crystal & system & functional & remark & indium-115 quadrupolar coupling C_Q [MHz] \\
\hline
amorphous In-Zn oxide (In:Zn = 5:1) & In atom (bonded to 5 O and 1 H; to 6 O without the defect; 1.91 Å from the defect) at an O vacancy holding two H (charge +2; as one H on metal and a hydroxyl; the missing O was bonded to 2 In and 1 Zn; nearest metals Zn at 1.9 Å, In at 2.3 Å, In at 2.5 Å, Zn at 2.7 Å and In at 3.4 Å) & LAK on r2SCAN geometries & such values missed their lab check, which had only other elements; a learned potential made the glass & -160 \\
amorphous In-Zn-O with In:Zn = 2:1 & In atom (bonded to 5 O; 3.96 Å from the defect) at interstitial H (charge -1; as a hydroxyl; nearest metals Zn at 2.3 Å, In at 2.5 Å, In at 2.7 Å, In at 2.8 Å and In at 2.9 Å) & LAK on r2SCAN geometries & such values missed their lab check, which had only other elements; a learned potential made the glass; it may ionize in a larger cell; metals trap two of the electrons, and in HSE06 such forms are almost never as stable as charge +1 & -146 \\